Task: estimate the RPBE//rev-vdW-DF2 result for conversion of the ring substituent C(CH)(CH3) to C(C)(CH3) in adsorbed cyclo[C(C(CH)(CH3))CHCHC(CH2)CHCH] by O*, with formation of OH*, on Ru(10-11) (remark: not checked against measurements).
Answer: reaction energy E_rxn, non-interacting separate adsorbates 0.35 eV

Q: What does optB88-vdW//rev-vdW-DF2 give for the reaction MoF6* + Zn* → MoF5* + ZnF* on Mo(110) (remark: this method puts whole depositions too far uphill; an adsorbed state has a lower form, perhaps behind a barrier)?
A: The reaction energy E_rxn, non-interacting separate adsorbates is -1.50 eV.